DFT results

lead mercury sulfide (PbHgS2) [P3m1], using the CdHgS2 cell parameters / r²SCAN / mean distance to the nearest neighbour: 2.538 Å / mean distance from the Pb site to its 4 nearest neighbours: 2.691 Å
intermetallic HfPdCuGa [F-43m] / LDA / volume: 14.7 Å³ per atom
In3AlNSb3 [Amm2], sheared by +1.5% between the [010] and [001] axes / GGA-PBEsol (remark: without LO-TO splitting) / highest zone-center phonon: 441 cm⁻¹
Al4N3As [Cm] / PET-OMat-S (machine-learned potential) / volume: 13.3 Å³ per atom
Fe2AlGe [Fm-3m] / mBEEF / formation energy: -0.22 eV per atom
MoGe [P4/nmm] / rSCAN / volume: 15.1 Å³ per atom
intermetallic HfMoSn [I4/mmm] / PET-MAD-S 1.6 (machine-learned potential) (remark: doubtful: the cell is unstable against strain in DFT) / elastic constant C44: 50.96 GPa / Poisson's ratio (Hill average): 0.380
GePtO4 [Cmmm] / HSE06 / calculated smallest direct gap: 1.216 eV
scheelite ScVO4, under biaxial strain of -1.5% in the (001) plane / SevenNet-0+D3(BJ) (machine-learned potential) / energy relative to the unstrained cell: 4.779 meV/atom / mean in-plane stress, positive in tension: -4.877 GPa
PtO2 [P63mc], +2% biaxial strain in the (0001) plane, other dimensions held / HSE06+D3(BJ) / calculated smallest direct gap: 3.547 eV
InCdVBr6 [P312] / HSE06 / density of states within about 0.2 eV of the Fermi level: 0.092 states/eV per atom / spin polarisation near the Fermi level: -70.01 % / largest spin moment on one atom: 2.639 μB
intermetallic Ta5W [Cmmm] / LDA / calculated band gap: 0.00 eV
intermetallic NbV3Au2 [P-1] / SevenNet-l3i5 (machine-learned potential) / bulk modulus: 169 GPa
intermetallic Ta7Mo [Cmmm] / GGA-PBEsol / volume: 17.3 Å³ per atom
Ca2HgNP [P4/mmm] / r²SCAN / formation energy: -0.67 eV per atom
intermetallic YScPdCu [Amm2] / rMS-RPBEl (remark: doubtful: it includes the strain energy of another functional's geometry) / formation energy: -0.57 eV per atom
Ag2CdPbS2Se2 [Fmm2], sheared by +3.6% between the [100] and [010] axes / GGA-PBEsol / density of states within about 0.2 eV of the Fermi level: 0.224 states/eV per atom / energy relative to the unstrained cell: 0.707 meV/atom / shear stress: 0.241 GPa
ordered In0.8Al0.2N [R3m] / HSE06 (remark: doubtful: two programs disagree under PBEsol) / formation energy: -0.15 eV per atom
intermetallic VTaNbIr [F-43m] / HSE06 / formation energy: -0.45 eV per atom
rubidium potassium indium chloride (RbK2InCl4) [P2/m], under biaxial strain of -0.75% in the (001) plane / GGA-PBEsol / energy relative to the unstrained cell: 0.247 meV/atom / mean in-plane stress, positive in tension: -0.168 GPa
GaAsS4 [I-4], P = 4.5 GPa / GGA-PBEsol (remark: without LO-TO splitting) / highest zone-center phonon: 406 cm⁻¹
Ti10CdIn [C2/m], -1% uniaxial strain along [100] / PET-OMAD-S (machine-learned potential) (remark: doubtful: it relaxed to a cell whose proportions differ from the given one's by over 8%) / energy relative to the unstrained cell: 0.125 meV/atom / uniaxial stress, positive in tension: -0.309 GPa
CdHg3ZnS5 [R3m], at 2 GPa / r²SCAN / lowest optical phonon at the zone centre (negative if imaginary): 13.97 cm⁻¹
tetragonal BaO2 [I4/mmm], [110] axis strained uniaxially by -0.75% / HSE06 / calculated band gap: 3.81 eV